Simulation summary

* unsupported 8-cation-layer (101) slab cleaved from ferroelectric o-HfO$_{2}$ (Pca21), polar axis: c, adsorbate: O as peroxide, atoms added per face per cell: 1, cell area: 36 Å²: PBEsol on r²SCAN+rVV10 geometries (remark: not checked against measurements; includes the effect of the field from its faces' net charge; it may have no barrier to the lower form; only metastable) surface excess energy per unit area relative to the parent crystal and gaseous O$_{2}$ at 0 K, averaged over both sides 1.895 J/m^2, ΔE vs. bulk m-phase (P21/c) and free O$_{2}$ at 0 K 598.0 meV per cation, peroxide formation energy per added O, referenced to the clean slab and O$_{2}$ (negative = exothermic) -0.171 eV
* free-standing (001) slab of antipolar orthorhombic (Pbca) ZrO$_{2}$ with 2 cation layers, indexing cell: 10.1 × 5.3 × 5.1 Å, adsorbates: none: LDA on r²SCAN+rVV10 geometries (remark: not checked against measurements; the film left that phase as it relaxed, and what it became depends on the search) surface excess energy per unit area relative to the parent crystal, averaged over both sides 1.571 J/m^2, energy above the bulk monoclinic (P21/c) polymorph 1325.0 meV per cation, size of the vacuum-level shift from one face to the other 0.00 eV